DFT results

trigonal AgInSe2 (space group #156); LDA (remark: doubtful: the average over energy may be far from the value at the Fermi level itself, and can even change the other way); density of states within about 0.2 eV of the Fermi level 0.192 states/eV per atom